DFT results

Q: What does MACE-MPA-0 (machine-learned potential) give for a neutral vacant H site (Vac_H) (site 2 of 2) in Cs₂PdH₄ (space group P4₂/mnm) (28-atom cell, from the pure elements)?
A: The formation energy is 1.0 eV.

Task: estimate the r2SCAN+D3(BJ)-ATM+SOC result for a neutral vacant S site (Vac_S) (site 1 of 4) in Cd₃S₂Te (space group Cm) (36-atom cell, from the pure elements) (remark: doubtful: it includes the strain energy of another functional's geometry).
Answer: formation energy 3.4 eV

Task: estimate the DFT-r2SCAN result for a neutral vacant O site (Vac_O) in Cs₃AuO (cesium auride oxide) (space group P6₃/mmc) (30-atom cell, from the pure elements).
Answer: formation energy 3.8 eV

Q: What does DFT-r2SCAN give for a neutral vacant La site (Vac_La) in La₂AlSi₂ (space group P4/mbm) (30-atom cell, from the pure elements)?
A: The formation energy is 3.3 eV.

Q: What does DFT-r2SCAN give for neutral antisite Ir on the Cu sublattice (Ir_Cu) in Sc₂IrCu (space group P4/mmm) (32-atom cell, from the pure elements)?
A: The formation energy is -1.7 eV.

Task: estimate the DFT-PBEsol result for a neutral vacant N site (Vac_N) (site 2 of 3) in Sc₂C₃N₆ (space group C2/m) (33-atom cell, from the pure elements).
Answer: formation energy 2.9 eV

Q: What does PET-OMAD-S (machine-learned potential) give for a neutral vacant Al site (Vac_Al) (site 1 of 3) in In₃Al₃N₂As₄ (space group P3m1) (36-atom cell, from the pure elements)?
A: The formation energy is 3.1 eV.

Q: What does DFT-r2SCAN give for a neutral vacant N site (Vac_N) (next to 1 Ge and 3 Si) in SnGe₂Si₃N₈ (space group R-3m) (28-atom cell, from the pure elements)?
A: The formation energy is 3.9 eV.

Task: estimate the optB86b-vdW result for a neutral vacant Co site (Vac_Co) (site 3 of 3) in Y₂FeCo₃Si₄ (space group P-4m2) (40-atom cell, from the pure elements) (remark: doubtful: it includes the strain energy of another functional's geometry).
Answer: formation energy 1.9 eV

Q: What does r2SCAN+D3(BJ)-ATM+SOC give for neutral antisite Al on the Pd sublattice (Al_Pd) (4-fold site) in La₂Pd₃CuAl₄ (space group P-4m2) (30-atom cell, from the pure elements) (remark: doubtful: it includes the strain energy of another functional's geometry)?
A: The formation energy is 0.8 eV.

Q: What does PET-OMat-S (machine-learned potential) give for a neutral vacant Fe site (Va_Fe) (4-fold site) in TaV₂Fe₃ (space group P4/mmm) (24-atom cell, from the pure elements)?
A: The formation energy is 1.8 eV.

Task: estimate the MACE-MPA-0 (machine-learned potential) result for a neutral vacant Cu site (Vac_Cu) in TaIr₂Cu (space group I4/mmm) (32-atom cell, from the pure elements).
Answer: formation energy 1.2 eV